* La6SnS4 (space group Cmcm): r²SCAN+rVV10 Sn magnetic moment -0.03 μ_B
* LaAg2Sn2 (space group C2/m): r2SCAN unscreened free-electron (Drude) plasma energy 3.71 eV, lowest of the three principal unscreened plasma energies 2.98 eV, energy of the lowest-lying plasmon 12.13 eV, absorptance averaged over the solar spectrum in the opaque limit 44 %, visible light transmission (VLT) through a 10 nm film 23 %, hyperbolic bandwidth 0.00 eV
* ZnNiVO4 (space group C2221): HSE06 calculated minimum direct band gap 2.94 eV
* Rb2AuSbS4 (space group Pbcm): HSE06 calculated bandgap energy 2.41 eV